Simulation summary

RPBE//r2SCAN+rVV10 run on fluorinated anatase TiO2(101) with 5.2 terminal and 5.2 bridge-bonded F/nm², after 2:1 F-for-O substitution at 1.7 O/nm², simulation cell with a 1.16 nm² cross-section parallel to the surface (remark: a rebuilt layer, which a real surface needn't reach) finished: vacuum-level shift ΔE_vac from the unmodified surface, with the slab-interior potential as reference = 0.09 eV
HISS run on ZnTe (space group F-43m), interstitial H, net spin 1 μB at charge 0 and 0 μB at charge -1 (remark: one charge is never the lowest (negative U)) finished: total mass-weighted distortion ΔQ (0/-1) = 14.45 amu^½ Å, max. atomic displacement, 0/-1 = 2.40 Å
RPBE//rev-vdW-DF2 run on reaction Ni(acac)2* → Ni(CH3C(O)CC(CH3)O)(acac)* + H* on Al/Ni-terminated NiAl(110) precovered with 1.8 CH3CH(CH2)CH3 per nm², 1.64 nm² cell, acac: acetylacetonate (remark: any barrier to entering the layer is left out) finished: transition-state energy referenced to the vapor-phase reactant = 2.65 eV
HSE06+D3(BJ)//r2SCAN+rVV10 run on a single Al adatom on monolayer MoS2 under 3% of biaxial tension (remark: the same calculation in r2SCAN+rVV10 missed its lab check on metal adatoms; the program warned about an electronic state; may depend on the cell and k-mesh) finished: E_ad, free-atom reference (negative for exothermic adsorption) = -2.210 eV
RPBE run on H diffusion along the Σ5 (210)[001] symmetric tilt grain boundary in bcc Mo (remark: the same calculation in r2SCAN missed its lab check) finished: interstitial H E_m ∥ [001] = 0.27 eV, interstitial H E_m ∥ [1-20] = 0.71 eV
BEEF-vdW on rev-vdW-DF2 geometries run on adsorbate-free Co(0001) surface, ordered monolayer of the thiol C12H26S (R-SH → RS* + ½ H2, R = dodecyl) (remark: not checked against measurements; a small difference, which magnifies errors) finished: reaction energy ΔE_r per molecule inserted into the monolayer (from 3.81 to 4.76 molecules/nm², negative if downhill) = -1.7 eV, reaction energy ΔE_r per molecule inserted into the monolayer (from 4.76 to 5.44 molecules/nm², negative if downhill) = -2.4 eV
PW6B95-D3(BJ)//ωB97X-D3(BJ) run on gas-phase adduct of Mo(NH2)3Cl with NH3 preceding protonolysis to Mo(NH2)4 and HCl, 2S+1 = 3 (remark: not checked against measurements) finished: H − H(separated reactants) at 298 K = -78.3 kJ/mol
HSE06 on r2SCAN geometries run on indium gallium oxide (amorphous, 3 In per 1 Ga), O atom (bonded to 4 In; to 2 In and 1 Ga without the defect; 2.61 Å from the defect) at interstitial H (charge -1; as H on metal; nearest metals Ga at 1.6 Å, In at 2.4 Å, In at 3.1 Å, In at 3.3 Å and Ga at 3.6 Å) (remark: such values missed their lab check; a learned potential made the glass; usually not the lowest form at this charge; includes a lasting rearrangement of the glass) finished: NQCC C_Q for ¹⁷O = 2.38 MHz
ωB97M-V/SMD//B3LYP-D4 run on transition state in the aqueous oxidation of the Ge-Ge bond of GeH(GeH3)2-GeH3 (a cluster model of germanium) by H2O2 with F⁻, 3 further explicit waters, etchant at 1 mol/L, its parts already together, one-step oxidation; at this point: 2 Ge-O bonds form, Ge-Ge breaks, O-O breaks and H transfer finished: bond order (Wiberg) of the Ge–Ge linkage to the departing fragment = 0.75, IAO net charge q(Ge) of the central atom = 0.04 e, IAO partial charge of the leaving germanium atom = 0.44 e, Wiberg index for the partially formed Ge-O bond = 0.18
HSE06 on r2SCAN geometries run on non-crystalline In–Ga–Zn oxide with [In]:[Ga]:[Zn] = 1:2:1, O atom (bonded to 1 In, 1 Ga and 2 Zn at 1.82 to 2.17 Å), melt-quench model no. 6, without defects (remark: such values missed their lab check; a learned potential made the glass) finished: NQCC C_Q for ¹⁷O = 2.51 MHz
DFT-r2SCAN run on TiSi2 (space group Cmcm, no. 63), interstitial Fe (remark: not checked against measurements) finished: Fe defect formation energy (reference: elemental bulk Fe) = 0.40 eV
ωB97M-V/C-PCM//B3LYP-D4 run on aqueous cleavage of the Si-O bond of Si(OH)3-OB(OH)2 (a cluster model of borosilicate glass) by OH⁻ with N(CH3)4⁺, 1 M pre-complexed etchant, +3 explicit H2O, associative route (remark: this method missed its lab check) finished: G(reactant complex) − G(separated reactants) at 25 °C = -38.3 kJ/mol, Gibbs energy change at 25 °C on going from the separated reactants to transition state 1 (Si-O formation accompanied by 2 H transfers) = 13.9 kJ/mol, G(adduct intermediate) − G(separated reactants) at 25 °C = -16.6 kJ/mol, ΔG‡(TS2) with respect to the separated reactants for Si–O bond scission at 25 °C = 3.0 kJ/mol, ΔG_PC relative to isolated reactants (T = 25 °C) = -39.7 kJ/mol
PBEsol on HSE06 geometries run on a-Al2O3 on a-InGaZn4O7, O vacancy with 2 N in place of 2 O beside it (charge +5; spin moment 1 μB; 0.9 Å into the amorphous Al2O3 from the interface; nearest its centre are N at 0.3 Å, N at 1.1 Å and Zn at 2.2 Å) in a stack (remark: atoms' shifts narrowly missed their lab check; one small model of the interface; includes a wider rearrangement of the stack; atoms move off their sites) finished: defect-induced initial-state O 1s CLS of a single atom at 3.5 Å from the centre of the defect = 1.08 eV, defect-induced initial-state O 1s CLS of a single atom at 3.6 Å from the centre of the defect = 1.54 eV, defect-induced initial-state O 1s CLS of a single atom at 3.7 Å from the centre of the defect = 1.08 eV, defect-induced initial-state O 1s CLS of a single atom at 3.8 Å from the centre of the defect = 0.04 eV, defect-induced initial-state O 1s CLS of a single atom at 4.1 Å from the centre of the defect = 1.80 eV, defect-induced initial-state O 1s CLS of a single atom at 4.2 Å from the centre of the defect = 1.77 eV
HSE06-D3(BJ)//r2SCAN+rVV10 run on α-cristobalite SiO2(101) with 4.9 single silanols per nm², reaction OH* + AcOH → OAc* + H2O (surface group's replacement), 1.63 nm² cell finished: theoretical band gap of the thin slab before the reaction step (surface states included) = 7.75 eV, energy of the slab's highest occupied state with respect to vacuum prior to reaction = -9.19 eV, slab LUMO energy relative to vacuum before the reaction step = -1.44 eV, theoretical transition-state bandgap of the thin slab with surface states included = 7.28 eV, theoretical band gap of the thin slab after the reaction step (surface states included, any gas-phase product removed) = 7.25 eV, E_HOMO (slab, vs. vacuum, after reaction, any gas product removed) = -8.56 eV
DD-PBE0 on r2SCAN geometries run on Ni_i in a-SiCN:H ([H] = 21 at.%), q = +2, E_F = E_g/2 above the VBM, average of the lowest-energy sites of all cells (remark: not checked against measurements; the glass is a bond-switching model; the guest binds to a flaw of the glass in some cells; the glass settled further in some cells) finished: dissolution energy with respect to a free Ni atom = -1.83 eV
r2SCAN+rVV10 run on the 180° domain wall on (10-10) in wurtzite Al0.741Zn0.130Ti0.130N, the zigzag inversion boundary IDB*, one random arrangement of 216 sites finished: mean Al bond length inside a domain = 1.894 Å, mean Zn bond length inside a domain = 2.026 Å, mean Ti bond length inside a domain = 1.927 Å, mean Al bond length at the domain wall = 1.889 Å, mean Zn bond length at the domain wall = 2.036 Å, mean Ti bond length at the domain wall = 1.925 Å
PBEsol on r2SCAN geometries run on V2N (space group P-31m), Ti on V's site, rich limits set by the pure elements or spontaneous vacancies, ignoring other compounds (remark: not checked against measurements) finished: Ti impurity formation energy in the V-rich limit, referenced to bulk Ti = -0.54 eV, Ti impurity formation energy in the N-rich limit, referenced to bulk Ti = -2.23 eV
rev-vdW-DF2 run on SiH3N(CH3)2 adsorbed on an IrSi(011) slab (axes b < a < c), Si-terminated and precovered with 7.6 Si per nm², 1.57 nm² of surface per periodic cell (remark: this method missed its lab check on clean surfaces) finished: surface binding energy of the adsorbate, E_b (negative if bound) = -0.98 eV
B3LYP-D4/C-PCM run on first intermediate in the aqueous cleavage of the Si-H bond of SiH(GeH3)2-H (a cluster model of SiGe) by OH⁻ with N(CH3)4⁺, 3 further explicit waters, etchant at 1 mol/L, its parts already together, associative path; at this point: adduct finished: silicon–hydrogen separation along the bond to the leaving group = 1.480 Å, silicon–oxygen distance in the new bond = 1.794 Å, angle between the newly bound group and the leaving group at the reaction center = 92 °
r2SCAN on r2SCAN+rVV10 geometries run on distorted form of the adsorbate-free c-TaN(100) surface, surface Ta atom (bonded to 5 N, and to N of the adsorbate; 0.6 Å below the adsorbate-free surface's top heavy atom; one of 2 alike) beside intact adsorbed SiH2(NEt2)2, surface concentration Γ = 0.65 nm⁻² (remark: the thin slab distorts; the surface is metastable, as it has a lower form) finished: ground-state Bader charge of Ta = 1.81 e, Q_Bader of Ta (final state, incl. core-hole charge) = 1.32 e
DD-PBE0 on HSE06 geometries run on AlN, pair made of a Be dopant on an Al site and a Ti dopant on an Al site, charge +1, spin 1/2, about Cs symmetry, nucleus: Al with 4 N at 1.87 to 1.89 Å, 1.89 Å from the atom with the most spin (remark: the isotropic part lacks core polarization) finished: a_iso(²⁷Al) = -27.5 MHz, axial part b of the aluminum-27 hyperfine interaction (A∥ = A_iso + 2b) = 1.13 MHz
DFT-r2SCAN run on InP, pair made of a S dopant on a P site and an In monovacancy, charge -2, atom: In with 1 S at 2.55 Å and 3 P at 2.56 Å, 2.5 Å from the defect finished: ground-state Bader charge of In = 0.90 e, change in In Bader charge relative to the perfect crystal = 0.08 e
DD-PBE0 on HSE06 geometries run on 4H-SiC (space group P63mc), interstitial Rh, 4H polytype, charge +2, spin 1/2, about Cs symmetry, nucleus: Si with 4 C at 1.86 to 1.88 Å, 4.05 Å from the atom with the most spin (remark: the isotropic part lacks core polarization) finished: ²⁹Si isotropic hyperfine coupling constant = -55.5 MHz, ²⁹Si dipolar hyperfine coupling T (A∥ = a_iso + 2T) = -7.79 MHz
DFT-r2SCAN run on indium zinc oxide (amorphous, 1 In per 2 Zn), Zn atom (neighbours O at 1.90, 2.02 and 2.05 Å; H at 1.60 Å; nearest metal Zn at 2.92 Å; 1.6 Å from the defect) at interstitial H (charge -1; as H on metal; nearest metals Zn at 1.6 Å, In at 2.2 Å, Zn at 2.4 Å, In at 3.1 Å and Zn at 3.1 Å) (remark: not checked against measurements; a learned potential made the glass; usually not the lowest form at this charge; without the cell's charged background, about 0.2 eV higher per unit of positive charge; with the core hole its sign may differ) finished: initial-state Zn 1s core-level binding energy shift relative to the Zn average in the defect-free film = 0.28 eV, Zn 1s binding energy shift without final-state effects, relative to the same atom in the absence of the defect = 0.55 eV
HISS run on H-decorated V_O near the interface between Al2SiO5 and GaN(0001), 1.1 Å from the N-face GaN (000-1) interface (interface 2) into the amorphous Al2SiO5 (remark: one site in one model; a lower structure may be missing; the passivant doesn't stay bonded at the defect; includes a wider rearrangement of the stack; its depth differs with its charge; not checked against measurements) finished: E_bind(H) (relative to the isolated atom, ε_F at the VBM of GaN, positive if exothermic) = 6.05 eV, H removal energy referenced to the free atom at E_F = (E_c + E_v)/2 of GaN (positive if bound) = 4.02 eV
r2SCAN+rVV10 run on GaN(10-10) with 1 ML NH2 atop surface Ga and 1 ML H atop surface N (one per site), band of the Ga-N stretch of NH2 bonded to Ga (mixed with the antisymmetric Ga-N stretch of NH bonded to three Ga; 6 modes per cell), cell covering 1.0 square nanometres (remark: not checked against measurements) finished: IR intensity per cell with the field normal to the surface = 110 km/mol
PBEsol ΔSCF on r2SCAN+rVV10 geometries run on bare Pd(111) slab, Al atom (in C2H5Al; bonded to C, and to 3 Pd of the surface) of reacted AlEt3 (split into C2H5Al (on Pd) and 2 × C2H5 (on Pd)), surface concentration Γ = 0.95 nm⁻² (remark: its lab check passed, but had no case like this; its calibration, in a metal, may not carry over; other products may be lower) finished: E_B(Al 2p3/2) (E_F = 0, calibrated to one experimental line) = 72.30 eV
rev-vdW-DF2 run on β-Si3N4(0001) with 6.0 NH2 and 6.0 NH per nm², band of the symmetric C-H stretch of CH3 bonded to N (mixed with the C-H stretch of CH3 bonded to N; 2 modes per cell) at the reacting site after the step N-H* + Mo(NtBu)2(NMe2)2 → N-Mo(NtBu)2(NMe2)* + HNMe2, 1.5 nm² cell (remark: such values missed their lab check in r2SCAN+rVV10; the product may have lower forms) finished: ω_harm (intensity-weighted mean) = 2851 cm^-1
RPBE//r2SCAN+rVV10 run on bulk GaF3 (space group R-3c), etch reaction GaF3(s) + 3 H(Me2amd)(g) → Ga(Me2amd)3(g) + 3 HF(g) (Me2amd = N,N'-dimethylacetamidinate) (remark: only r2SCAN+rVV10 has a lab check's verdict) finished: overall ΔE per removed atom = 1.96 eV
r2SCAN+rVV10 run on antipolar orthorhombic (Pbca) HfO2 with Sc on 12.5% of the cation sites and compensating vacancies on 3.12% of the O sites, clamped to the polar phase's (111) plane at 0% biaxial strain, in its own lowest orientation, one quasi-random Hf28Sc4O62 cell finished: Sc effective coordination number = 6.3, average bond distance of Sc to its bonded neighbors = 2.140 Å, Hf effective coordination number = 6.6, average bond distance of Hf to its bonded neighbors = 2.123 Å, O effective coordination number = 3.4, average bond distance of O to its bonded neighbors = 2.125 Å
rev-vdW-DF2 on r2SCAN+rVV10 geometries run on amorphous LaAlO3, one N2 molecule, at one cell's lowest site, centred 2.5 Å from the nearest atom of the undisturbed glass, closest contact N to O 2.54 Å (remark: not checked against measurements; a learned potential made the glass) finished: insertion energy (from the gas phase, negative when bound) = 0.69 eV
LAK on r2SCAN geometries run on non-crystalline In–Ga–Zn oxide with [In]:[Ga]:[Zn] = 3:1:2, Ga atom (bonded to 4 O; 3.57 Å from the defect) at an O vacancy holding one H (charge -1; as H on metal; the missing O was bonded to 1 In and 3 Zn; nearest metals Zn at 1.7 Å, Zn at 1.9 Å, In at 2.0 Å, Zn at 2.1 Å and Zn at 3.3 Å) (remark: such values missed their lab check; a learned potential made the glass; it may ionize in a larger cell; metals trap two of the electrons, and in HSE06 such forms are almost never as stable as charge +1) finished: ⁷¹Ga quadrupolar coupling constant C_Q = 15.5 MHz